Within RPBE, the complex formed by a vacant boron site and a nitrogen-on-boron antisite defect (Va_B–N_B) in h-BN (at the measured lattice, charge +2, C2v symmetry) (remark: the defect's name may not fit its relaxed structure) is found to have a mean N-N distance to 2 neighbours, one of the two N in the defect of 1.349 Å and a d(N–N), 2nd shortest at the defect of 1.343 Å.